DFT results

gas-phase reaction VO(OtBu)3 → VO(OtBu)2 + OtBu; ωB97M-V//PBE0-D3(BJ) (remark: not checked against measurements; unsure, as CCSD(T) disagrees); bond dissociation enthalpy at 298 K: 349.3 kJ/mol; Gibbs energy of reaction at 298 K and 1 bar: 278 kJ/mol; Gibbs energy of reaction at 500 K and 1 bar: 227 kJ/mol; Gibbs energy of reaction at 700 K and 1 bar: 178 kJ/mol
free-standing (111) slab of polar orthorhombic (Pca21) ZrO₂ with 3 cation layers, polar axis [001], no adsorbates; r²SCAN+rVV10 (remark: not checked against measurements); mean bond length of O bound to 2 cations (at the polarization's positive face): 2.03 Å; mean Bader charge of O bound to 2 cations (at the polarization's positive face): -1.29 e; mean bond length of O bound to 3 cations (at the polarization's positive face): 2.15 Å; mean Bader charge of O bound to 3 cations (at the polarization's positive face): -1.34 e; mean bond length of O bound to 4 cations (at the polarization's positive face): 2.19 Å; mean Bader charge of O bound to 4 cations (at the polarization's positive face): -1.35 e
rutile TiO2 with 1 La for Ti and 1 interstitial H in 16 formula units, lowest arrangement found, stress-free, space group P1, the ideal rutile cell's axes a ≤ b; PBEsol on r²SCAN+rVV10 geometries (remark: not checked against measurements; the rutile cell is partly reconstructed; the rutile cell can't hold a distortion that may lower it); mean Born effective charge of Ti along a: 5.90 e; mean Born effective charge of Ti along b: 5.93 e; mean Born effective charge of Ti along c: 7.12 e; mean Born effective charge of La along a: 4.49 e; mean Born effective charge of La along b: 4.47 e; mean Born effective charge of La along c: 5.13 e
an isolated pair of neutral I and Xe atoms, lowest electronic state found, relative to the separate atoms; scalar-relativistic r²SCAN (remark: not checked against measurements); interaction energy (0.35 Å apart): 10205.1 eV; interaction energy (0.4 Å apart): 7146.9 eV; interaction energy (0.45 Å apart): 5130.9 eV; interaction energy (0.5 Å apart): 3783.2 eV; interaction energy (0.6 Å apart): 2104.3 eV; interaction energy (0.7 Å apart): 1268.7 eV
reduced-density amorphous InGaZnO₄ (ρ = 5.24 g cm⁻³), O atom (bonded to 1 In and 2 Ga; 2.78 Å from the defect) at an O vacancy holding two H (charge 0; as two H on metals; the missing O was bonded to 2 Ga and 1 Zn; nearest metals Ga at 1.7 Å, Ga at 1.9 Å, Zn at 3.4 Å, In at 3.9 Å and Ga at 4.1 Å); r²SCAN (remark: not checked against measurements; a learned potential made the glass; with the core hole its sign may differ); initial-state O 1s binding-energy shift (relative to its element's mean in the defect-free film): 0.37 eV; initial-state O 1s binding-energy shift (relative to the same atom without the defect): -0.35 eV
atomic F adsorbed on α-quartz SiO2(0001) with 9.7 geminal silanols per nm², adsorbate density 0.70 nm^-2; ωB97M-V//r²SCAN+rVV10 (remark: the same calculation in r2SCAN+rVV10 missed its lab check; a bond of the surface opens); adsorption energy (negative if bound): -0.74 eV; adsorption energy (against half a free F2 molecule): 0.08 eV
(2×2) phase of fcc-site O on Ir(111) at 1/4 ML coverage, surface Ir atom (bonded to 9 Ir, and to O of the adsorbate; 1.2 Å below the adsorbate-free surface's top heavy atom) beside intact adsorbed O2, 0.98 nm⁻² coverage; r²SCAN on r²SCAN+rVV10 geometries; Bader charge of Ir (ground state): 0.22 e; Bader charge of Ir (with the core hole, counting its charge): 0.05 e
clean Ru(0001), Cl atom (bonded to 3 Ru of the surface) of reacted SiHCl3 (split into Cl2Si (on Ru), H (on Ru) and Cl (on Ru)), 0.99 nm⁻² coverage; r²SCAN+rVV10 (remark: other products may be lower); shortest bond length Cl-Ru (to the surface): 2.46 Å; longest bond length Cl-Ru (to the surface): 2.48 Å; height above the adsorbate-free surface's top heavy atom: 1.9 Å
multilayer MoSe₂ with 6 layers ordered AbA, BcB, CaC, AbA, BcB, CaC from the bottom up, stacking written from the bottom layer up, anion sites capitalized; LDA (remark: not checked against measurements); valence band maximum relative to the vacuum above: -5.271 eV; conduction band minimum relative to the vacuum above: -4.589 eV
interstitial Cl in amorphous In-Ga-Zn oxide (In:Ga:Zn = 1:3:2), at a site where it rests at charge -1 as a chloride ion, with Cl bonded to Zn at 2.35 Å, In at 2.54 Å, In at 2.67 Å, Fermi level at the conduction band minimum, against ½Cl2; DD-PBE0 (remark: a learned potential made the glass; not checked against measurements; one site in one model); formation energy (charge -1): -1.06 eV
polar orthorhombic (Pca21) HfO₂ with Al on 6.25% of the cation sites and compensating vacancies on 1.56% of the O sites, zero stress, one Hf₃₀Al₂O₆₃ SQS supercell, coherent switching, oxygen moving across the cation planes, Pbcm pathway; PBEsol (remark: the same calculation in r2SCAN+rVV10 missed its lab check; real films switch at far lower fields); intrinsic coercive field from the path's steepest slope (forward): 19.1 MV/cm; intrinsic coercive field from the path's steepest slope (backward): 16.4 MV/cm
gaseous Mo(MeCp), name: (methylcyclopentadienyl)molybdenum; r²SCAN-D4//ωB97X-D3(BJ) (remark: not checked against measurements); vertical electron affinity: 0.85 eV; adiabatic electron affinity: 1.03 eV; anion vertical detachment energy: 1.18 eV
aqueous oxidation of the Si-H bond of Si-H on the dimer of a nine-atom cage cut from Si(100) and capped with H (a cluster model of silicon) by peracetic acid, +3 explicit H2O, 1 M etchant, 1-step oxidation; LC-ωPBE-D3(BJ)/SMD//B3LYP-D4 (remark: this method missed its lab check; the change with temperature is unreliable; B3LYP-D4 and ωB97M-V disagree, so the saddle may be misplaced); log10 of the Eyring rate per bond in s⁻¹ (80 °C, 1 mol/L of etchant): -12.1
clean Cu(111), (cyclopentadienyl)tris(dimethylamido)hafnium adsorbed on a full inhibitor layer of iodoethane (bound by EtI → C2H5* + I*; 2.7 per nm²), less one molecule per cell,, lateral cell area 1.48 nm², under 10 Pa of gas; transition-state theory on rev-vdW-DF2//r²SCAN+rVV10 (remark: not checked against measurements; with estimated vibrations); log10 of the equilibrium fractional coverage by the intact molecule, ignoring reactions (250 °C): -6.9
CH3NCH2 adsorbed on Al-terminated Al3Ta(110); rev-vdW-DF2 (remark: this method missed its lab check on binding energies); harmonic free energy of adsorption at 10 Pa (200 °C): -0.21 eV; harmonic free energy of adsorption at 10 Pa (300 °C): 0.06 eV; harmonic free energy of adsorption at 10 Pa (400 °C): 0.34 eV
SiCl₂N(C(CH₃)(NCH₃))(CH₃)_ad → SiClN(C(CH₃)(NCH₃))(CH₃)_ad + Cl_ad at the silicon-terminated (011) surface of MnP-structured RhSi (b < a < c); harmonic transition-state theory on RPBE//rev-vdW-DF2; log10 of the forward rate constant in s⁻¹ (200 °C): 11.8; log10 of the forward rate constant in s⁻¹ (300 °C): 11.9; log10 of the forward rate constant in s⁻¹ (400 °C): 12.0; log10 of the backward rate constant in s⁻¹ (300 °C, per site at unit coverages): 4.7
rhombohedral GeTe, germanium-site tin (SnGe), atoms exchanged with reservoirs of the pure elements; rev-vdW-DF2 with HSE06 band edges (remark: not checked against measurements); formation energy with Fermi level in mid gap: -0.17 eV; most stable charge with Fermi level in mid gap: 0.00 e
an isolated pair of neutral Be and Rb atoms, lowest electronic state found, head-on collision, by centre-of-mass energy; scalar-relativistic MP2 (remark: not checked against measurements); distance of closest approach (at 1000 eV): 0.3397 Å; distance of closest approach (at 3000 eV): 0.1983 Å
an O vacancy with added 2 H near the interface of monoclinic HfO2(001) on amorphous SiO2, 1.5 Å into the monoclinic HfO2 from interface 1; HISS (remark: one site in one model; a metastable level in HSE06; the passivant doesn't stay bonded at the defect; its depth differs with its charge; the same calculation in HSE06 missed its lab check); transition level above valence band of monoclinic HfO2 (+3/+2): 1.85 eV
the Σ77 (645)[11-2] symmetric tilt grain boundary in diamond-cubic Si; HSE06 (remark: from thin grains and few k-points, so it can be tenths of an eV off; may depend on the cell's size); calculated band gap: 1.19 eV; highest occupied level relative to the bulk valence band maximum: 0.00 eV; lowest empty level relative to the bulk conduction band minimum: 0.06 eV
polar orthorhombic (Pca21) Hf₀.₅Zr₀.₅O₂ with Ca on 3.12% of the cation sites and compensating vacancies on 1.56% of the O sites, polar-phase (001) in-plane lattice, ε∥ = +3%, this phase in its lowest-energy epitaxial orientation, single quasirandom Zr₁₆Hf₁₅CaO₆₃ supercell; r²SCAN+rVV10; mean Bader charge of Ca: 1.59 e; mean Bader charge of Hf: 2.73 e; mean Bader charge of Zr: 2.69 e; mean Bader charge of O: -1.36 e
Al-terminated γ-TiAl(110) bearing a CH₃ adlayer, 1.37 nm² surface supercell; optB88-vdW//rev-vdW-DF2 (remark: not checked against measurements; the surface itself rearranges; at best metastable in rev-vdW-DF2; lies above a mixture of thinner and denser layers in rev-vdW-DF2; may be far too high, as forms that rebuild the surface were set aside); mean adsorption energy per adsorbate (negative if bound) (13.9 per nm²): -1.43 eV
gas-phase reaction GeCl3(NEt2) → GeCl3(NHEt) + C2H4; ωB97M-V//PBE0-D3(BJ) (remark: not checked against measurements); activation enthalpy at 298 K (one step): 300.0 kJ/mol; Gibbs energy of activation at 298 K and 1 bar (one step): 300 kJ/mol; Gibbs energy of activation at 500 K and 1 bar (one step): 300 kJ/mol; Gibbs energy of activation at 700 K and 1 bar (one step): 299 kJ/mol
the gas-phase dissociation TeCl(OEt)⁺ → Te(OEt) + Cl⁺; ωB97M-V//ωB97X-D3(BJ) (remark: not checked against measurements); dissociation energy at 0 K: 7.49 eV
Ge(110) slab with H atoms on the remaining surface sites, gain peak (mostly the antisymmetric C-H stretch of CH3 bonded to Si) in the infrared difference spectrum (after less before, reacting groups only, field normal to the surface, 20 cm-1 line width) of the step SiH3CH3(g) → SiH2CH3* + H* (at two bonded surface atoms (bare Ge and bare Ge)), 1.4 nm² supercell; r²SCAN+rVV10 (remark: not checked against measurements; this method's intensities are noisy on Si and Ge, and weak ones by twofold or more; the product may have lower forms); infrared intensity gained (per cell, as that of one line of the same height): 3.5 km/mol
gas-phase reaction SiH2Br2 + NH3 → SiHBr2(NH2) + H2; ωB97M-V//PBE0-D3(BJ); reaction enthalpy at 298 K: -56.8 kJ/mol; Gibbs energy of reaction at 298 K and 1 bar: -52 kJ/mol; Gibbs energy of reaction at 500 K and 1 bar: -50 kJ/mol; Gibbs energy of reaction at 700 K and 1 bar: -49 kJ/mol
one Ni atom on freestanding single-layer h-BN with an isolated N monovacancy; rev-vdW-DF2 on r²SCAN+rVV10 geometries (remark: the same calculation in r2SCAN+rVV10 missed its lab check); binding energy (at its deepest site, against the free atom, positive if bound): 5.02 eV; energy relative to the free atom (at the transition state for passing through): -2.34 eV; energy relative to an adatom on the pristine sheet (at its deepest site): -3.91 eV; energy relative to an adatom on the pristine sheet (at the transition state for passing through): -1.23 eV
the aqueous oxidation of the Ge-Si bond of GeH2(SiH3)-SiH3 (a cluster model of SiGe) by HO2⁻, 2 further explicit waters, etchant at 1 mol/L, multistep oxidation; r²SCAN-D4/SMD//B3LYP-D4 (remark: this method missed its lab check; ωB97M-V's barriers for Ge and SiGe are far above those from measured etch rates); Gibbs energy barrier at 25 °C (largest rise from the reactants or any minimum reached first): 32.7 kJ/mol; log10 of the Eyring rate per bond in s⁻¹ (25 °C, 1 mol/L of etchant): 7.1
wurtzite GaN in P63mc, Ge on Ga's site next to a vacancy of Ga, charge -1, spin 1/2, about Cs symmetry, nucleus: Ge with 4 N at 1.79 to 1.91 Å, part of the defect, 5.12 Å from the atom with the most spin; r²SCAN on HSE06 geometries; quadrupole coupling eQVzz/h of ⁷³Ge: 36.9 MHz; net spin on the atom (in its Voronoi cell): 0.000 electrons
amorphous multicomponent oxide with In, Ga and Zn cations in a mole ratio of 1:1:2, O atom (bonded to 2 In and 2 Zn; 3.69 Å from the defect) at interstitial H (charge +1; as a hydroxyl; nearest metals Zn at 2.3 Å, In at 2.6 Å, In at 2.8 Å, Ga at 2.8 Å and Zn at 3.3 Å); r²SCAN (remark: such values missed their lab check; a learned potential made the glass; the sign means little, as η is near 1); quadrupole coupling C_Q of ¹⁷O: -1.87 MHz; field-gradient asymmetry η: 0.98
amorphous oxide of In and Ga in the atomic ratio 1:2, O atom (bonded to 3 Ga; 1.55 Å from the defect) at an O vacancy (charge 0; the missing O was bonded to 1 In and 2 Ga; nearest metals Ga at 1.6 Å, Ga at 1.8 Å, In at 2.2 Å, Ga at 3.2 Å and Ga at 3.5 Å); LAK on r²SCAN geometries (remark: such values missed their lab check; a learned potential made the glass); quadrupole coupling C_Q of ¹⁷O: 3.53 MHz
Si₄O₅N₂/Si(001), Si dangling bond (backed by three Si, a model of the Pb1 centre) near the interface, 1.0 Å into the Si from interface 2, total charge 0, reaction: Si-H → bare Si + H in a nearby bond; HSE06 (remark: one path at one site in one model; this method missed its lab check); forward barrier: 2.50 eV